First-principles data

[r2SCAN-L] Ba3Fe2PbS9 [P-3m1]: electronic DOS in a window of about ±0.4 eV centered on the Fermi energy = 0.596 states/eV per atom, spin polarization P close to the Fermi level = -28.09 %, highest spin moment of any atom = 2.593 μ_B
[rMS-RPBEl] HgScAu2Si2 [Amm2]: electronic DOS in a window of about ±0.4 eV centered on the Fermi energy = 0.289 states/eV per atom